Sc2PtAl (P4/mmm); r2SCAN; states at the Fermi level: 0.34 per eV per atom
KCuHgF6 (P312); r2SCAN; electron mass (in the ab plane): 13 m_e; electron mass (along c): 22 m_e